Calculated properties

crystal & symmetry & case & theory & remark & result & measured \\
\hline
TaVO5 & P21/m & (010) surface, 9.3 Å film & PBEsol & - & surface energy 0.73 J m⁻² & - \\
TaNSe & P4/nmm & - & PET-OMat-S (machine-learned potential) & - & atomic volume 14.2 Å3/atom & - \\
ordered Hf₀.₅Ti₀.₅Si₂ & F222 & - & PBE & doubtful: it includes the strain energy of another functional's geometry & formation energy from the elements -0.50 eV/atom & - \\
ordered Ge₀.₂₅Si₀.₇₅ & Pm & substitutional Al impurity at the Ge site (site 1 of 3), 1 out of 6 & PBEsol & - & theoretical largest energy gap near the Fermi level 0.234 eV; theoretical occupied-unoccupied gap 0.000 eV & - \\
W2MoGeSi5 & Cm & neutral Ge-on-Si antisite (next to 1 Mo, 5 Si and 4 W), 27-atom cell & r2SCAN & - & density of states within about 0.4 eV of the Fermi energy 0.113 states/eV per atom & - \\
ZnSnSi₂O₇ & C2 & substitutional Sb impurity at the Si site, 1 out of 6 & PBEsol & - & maximum local spin moment 0.138 μB & - \\
Ga3Se2S & - & sheet & r2SCAN & - & E_vac − E_CBM 3.53 eV & - \\
Si₃C₅ & P-43m & - & r2SCAN & - & B0 251 GPa & - \\
HfZr₂N₃ & I4/mmm & (110) surface, d_slab = 4.5 Å & PBE & - & theoretical bandgap energy 0.00 eV & - \\
hafnia (HfO₂) & Pbca & (001) surface, d_slab = 10.1 Å & PBEsol & - & ionization potential (IP) 7.22 eV & - \\
Ta2WMoN4 & Cm & (010) surface, 6.1 Å film & PBEsol & - & E_vac − E_CBM 3.75 eV & - \\
ordered WSe₁.₂₅Te₀.₇₅ & Pm & substitutional Ta impurity at the W site (site 2 of 4), 1 out of 8 & LDA & doubtful: it includes the strain energy of another functional's geometry & ΔE_sub -0.68 eV & - \\
ordered AlSe₀.₅S₀.₅ & R3m & neutral Al vacancy defect (next to 1 Al and 3 Se), supercell of 28 atoms & LDA & doubtful & net spin magnetisation per cell 0.000 μB; maximum local spin moment 0.000 μB & - \\
YGe2TaO8 & I-4 & - & SevenNet-0 (machine-learned potential) & - & C44 53.21 GPa; Poisson's ratio (Voigt–Reuss–Hill average) 0.340; vL (polycrystal) 6.463 km/s; speed of sound (shear waves, polycrystal) 3.185 km/s; Debye characteristic temperature from elastic data 479.6 K & - \\
ordered In₀.₂₅Ga₀.₇₅Se & P3m1 & neutral In vacancy defect, supercell of 32 atoms & PBE+D3 & doubtful: the moment doesn't fit the electron count, so bands are partly filled on this k-mesh & theoretical occupied-unoccupied gap 0.000 eV & - \\
ordered TiSi₀.₅Ge₀.₅ & Pmmm & neutral Si vacancy defect, 32-atom supercell, referenced to the pure elements & PBEsol & doubtful: it includes the strain energy of another functional's geometry & ΔEf 2.16 eV & - \\
aluminum tantalate (AlTaO₄) & I4₁md & substitutional Si impurity at the Al site, 1 out of 6 & revPBE & doubtful: it includes the strain energy of another functional's geometry & ΔE_sub 2.84 eV & - \\
titanium monosilicide (TiSi) & Cmmm & - & AM05 & doubtful: it includes the strain energy of another functional's geometry & formation energy from the elements -0.65 eV/atom & TiSi (Pnma): formation enthalpy = -39.2 kcal/mol (298 K) \\
TiSnSe & P3m1 & (11-20) surface, d_slab = 8.4 Å & r2SCAN & - & surface energy 0.70 J m⁻² & - \\
ordered W₀.₅Mo₀.₅S₂ & P-6m2 & substitutional Nb impurity at the Mo site, biaxial ε∥ = +2% on (0001), doping level 1/4 & PBEsol & doubtful: it includes the strain energy of another functional's geometry & ΔE_sub -0.70 eV & - \\
HfZr₂Ti₃N₆ & C2/m & - & SevenNet-0 (machine-learned potential) & - & lowest ω_opt(Γ) (< 0 if imaginary) 108.1 cm-1 & - \\
NbW₂Si₆ & C2/m & (001) surface, d_slab = 4.5 Å & PET-OMAD-S (machine-learned potential) & - & surface energy 2.42 J m⁻² & - \\
AlB₃N₄ & Pm & neutral N vacancy defect (site 1 of 4), supercell of 32 atoms & rev-vdW-DF2 & - & avg. 1NN radial relaxation around the defect (+ outward, − inward) 0.124 angstrom; displacement d_max of the most displaced host atom 0.357 angstrom & - \\
ordered In₀.₆Al₀.₄P & R3m & (11-20) surface, d_slab = 8.2 Å & PBE & - & ionization potential (IP) 5.48 eV & - \\